First-principles data

- O vacancy with extra NH, near the a-Al2O3/a-InGaZnO4 interface, d_int = 1.5 Å (in a-InGaZnO4, from interface #1): hybrid DFT (HSE06) (remark: one site in one model; a metastable level; the passivant doesn't stay bonded at the defect; includes a wider rearrangement of the stack; this method missed its lab check) (+4/+3) charge transition level above the a-InGaZnO4 VBM 1.40 eV
- V_O–2H complex near the a-SiO2/a-InGaZnO4 interface in model 2, d_int = 3.2 Å (in a-InGaZnO4, from interface #1): HISS (remark: one site in one model; the glass itself may hold the carrier; the passivant doesn't stay bonded at the defect; the defect moves or rebonds away from this site; an unsure charge correction; its depth differs with its charge; the same calculation in HSE06 missed its lab check) (+4/+2) charge transition level above the a-InGaZnO4 VBM 3.20 eV